When a free-standing (100) film of 6 cation layers cut from polar orthorhombic (Pca21) HfO2 (polar axis c, 1×2 cell, bare, doped with 2 Al for Hf and 1 O vacancy per 51 Å² cell, dopants in the outermost cation layer) is calculated with one-shot HSE06 on r2SCAN+rVV10 orbitals and geometries (remark: the same calculation in r2SCAN+rVV10 missed its lab check; the doped film is only metastable; the doped film is only metastable with the dopants in the middle), the segregation energy from the film's middle (negative if favorable) is -1.078 eV per Al.

When a freestanding ZrO2 membrane with (100) faces and 6 cation layers, derived from the polar oIII polymorph (Pca2_1) (polar c direction, nothing adsorbed, each 51 Å² 1×2 cell with 1 O vacancy and 2 Al in place of Zr, Al in the top cation plane) is calculated with one-shot HSE06 on r2SCAN+rVV10 orbitals and geometries (remark: the same calculation in r2SCAN+rVV10 missed its lab check; includes the doped film's leaving its phase with the dopants in the middle), the segregation energy from the film's middle (negative if favorable) is -0.493 eV per Al.